r2SCAN+rVV10 predicts that the band of the O-H stretch of OH bonded to Si and Sn (one mode per cell) at the reacting site before the step Sn-O-H* + HfCl4 → Sn-O-HfCl3* + HCl (earlier: SnCl4 binds at O-H and loses Cl as HCl, then H2O replaces the grafted group's Cl with OH, releasing HCl (three times)) on alpha-cristobalite SiO₂ (101) surface carrying 4.9 × 10¹⁴ single silanols/cm² (cell covering 1.6 square nanometres) (remark: such values missed their lab check in r2SCAN+rVV10) has a harmonic wavenumber of 3704 cm-1, an anharmonic wavenumber (Morse estimate) of 3515 cm-1 and a harmonic wavenumber with D in place of H of 2696 cm-1.
rev-vdW-DF2 predicts that the band of the rock of CH2 bonded to Al and C (mixed with the Al-C stretch of CH2 bonded to Al and C; the lower in wavenumber of 2 such; one mode per cell) at the reacting site after the step O-H* + AlEt3 → O-AlEt2* + C2H6 on hydroxylated m-HfO₂(1̄11) with 2.3 terminal and 2.3 bridging OH groups per nm² (cell covering 1.3 square nanometres) (remark: such values missed their lab check in r2SCAN+rVV10; the product may have lower forms) has a harmonic wavenumber of 539 cm-1.
r2SCAN+rVV10 gives the band of the bend of SiH bonded to three Si (8 modes per cell) at the reacting site before the step Si-H* + Hf(OMe)4 → Si-Hf(OMe)3* + MeOH on hydrogen-terminated silicon (100)-(2×1) with one hydrogen atom at each end of every dimer (cell covering 1.2 square nanometres) a harmonic wavenumber (intensity-weighted mean) of 620 cm-1 and a harmonic wavenumber with D in place of H of 457 cm-1.
rev-vdW-DF2 gives the band of the rock of CH3 bonded to C (mixed with the rock of CH2 bonded to C and Ru; the lower in wavenumber of 2 such; 2 modes per cell) at the reacting site after the step Ru(dmbd)(CO)3 → Ru(dmbd)(CO)2* + CO (dmbd = 2,3-dimethylbutadiene) on β-Si3N4(0001) with 6.0 NH2 and 6.0 NH per nm² (1.5 nm² cell) (remark: such values missed their lab check in r2SCAN+rVV10; the product may have lower forms) a harmonic wavenumber (intensity-weighted mean) of 971 cm-1.
DFT (PBEsol) gives the band of the symmetric Al-O stretch of OH bonded to two Al and Hf (mixed with the symmetric Hf-O stretch of OH bonded to Hf; one mode per cell) at the reacting site before the step O-H* + O-Hf(OH)3* → (O)2Hf(OH)2* + H2O (earlier: HfCl4 binds at O-H and loses Cl as HCl, then H2O replaces the grafted group's Cl with OH, releasing HCl (three times)) on hydroxyl-terminated α-Al₂O₃(0001) (15.3 μ-OH/nm²) (cell covering 1.4 square nanometres) (remark: such values missed their lab check in r2SCAN+rVV10; less sure, as it couples to atoms that were held) a harmonic wavenumber of 610 cm-1.
rev-vdW-DF2 gives the band of the antisymmetric Si-C stretch of CH3 bonded to Si (mixed with the rock of CH3 bonded to Si; the lower in wavenumber of 2 such; one mode per cell) at the reacting site after the step SiMe3(NMe2) → SiMe3* + NMe2* on clean GaN(101̄0) slab (cell covering 1.0 square nanometres) (remark: the product may have lower forms) a harmonic wavenumber of 624 cm-1.
r2SCAN+rVV10 gives a gain peak (mostly the antisymmetric C-H stretch of CH3 bonded to Pt; the lower in wavenumber of 2 such) in the infrared difference spectrum (after less before, reacting groups only, field normal to the surface, 20 cm-1 line width) of the step Pt(MeCp)Me3 → C9H15Pt* + H* (Pt(MeCp)Me3 dissociates at a C-H bond of the ring's methyl) on Ru(0001), with a quarter layer of O in hcp hollows (2×2) (1.0 nm² cell) (remark: such values missed their lab check in r2SCAN+rVV10; the product may have lower forms) a harmonic wavenumber of 3090 cm-1.
PBEsol at r2SCAN's lattice predicts that the carbon–hydrogen complex (C_Si–Hᵢ) in 3C-SiC in F4̄3m, No. 216 (3C polytype, charge +1, C3v symmetry, local vibrational mode: the highest of 4, mainly a stretch of C-H) has a harmonic wavenumber (90-site cell, one k-point) of 2913 cm-1.